Calculated properties

Ba2 Mn1 O6 Pt1 in P-3m1 by r2SCAN+U => mean Bader charge on barium atoms 1.65 e, mean Bader charge on manganese atoms 1.91 e, mean Bader charge on platinum atoms 1.44 e, mean Bader charge on oxygen atoms -1.11 e
Al2 Ca3 In4 in C2/m by r2SCAN => mean Bader charge on calcium atoms 1.34 e, mean Bader charge on indium atoms -1.04 e, mean Bader charge on aluminum atoms 0.07 e
Bi1 F7 Pt1 in P21/c by r2SCAN => mean Bader charge on bismuth atoms 2.38 e, mean Bader charge on platinum atoms 2.07 e, mean Bader charge on fluorine atoms -0.64 e
Ge4 Pd5 Pt4 in I4/m by r2SCAN => mean Bader charge on palladium atoms -0.12 e, mean Bader charge on platinum atoms -0.46 e, mean Bader charge on germanium atoms 0.61 e
Mg1 Pt6 Sn1 in P4/mmm by r2SCAN => mean Bader charge on magnesium atoms 1.66 e, mean Bader charge on platinum atoms -0.48 e, mean Bader charge on tin atoms 1.24 e
copper(II) tantalate in Immm by r2SCAN+U => mean Bader charge on copper atoms 1.24 e, mean Bader charge on tantalum atoms 3.07 e, mean Bader charge on oxygen atoms -1.23 e
ordered HfSe0.5S1.5 in P-3m1 by r2SCAN+rVV10 => mean Bader charge on hafnium atoms 2.20 e, mean Bader charge on selenium atoms -1.01 e, mean Bader charge on sulfur atoms -1.13 e
PrCuSn in P63/mmc by r2SCAN => mean Bader charge on praseodymium atoms 1.52 e, mean Bader charge on copper atoms -0.49 e, mean Bader charge on tin atoms -1.03 e
As4 Ni4 V1 Zr2 in Pm by r2SCAN => mean Bader charge on zirconium atoms 1.61 e, mean Bader charge on vanadium atoms 1.12 e, mean Bader charge on nickel atoms -0.19 e, mean Bader charge on arsenic atoms -0.89 e
Ba4 Sr3 in P6/mmm by r2SCAN => mean Bader charge on barium atoms 0.35 e, mean Bader charge on strontium atoms -0.44 e
Zr2RhAs in Amm2 by r2SCAN => mean Bader charge on zirconium atoms 1.56 e, mean Bader charge on rhodium atoms -1.60 e, mean Bader charge on arsenic atoms -1.52 e
Au3 Ba1 Ga2 in Cmcm by r2SCAN => mean Bader charge on barium atoms 1.36 e, mean Bader charge on gold atoms -0.81 e, mean Bader charge on gallium atoms 0.53 e